Calculated properties

orthorhombic ordered In0.5Ga0.5Te in Pbca, orthorhombic by r2SCAN+rVV10 → bulk modulus 24 GPa
orthorhombic NiTiF8 in Pnma, orthorhombic by r2SCAN+rVV10 → theoretical band gap 1.57 eV
cubic Tl2Fe2O7 in Fd-3m, cubic by r2SCAN → largest atomic moment 1.86 μB, magnetisation 0.00 T, lead of parallel spins over the best other order -219.1 meV per magnetic atom
monoclinic NaAg3O4 in P2_1/c, monoclinic by r2SCAN → theoretical band gap 0.36 eV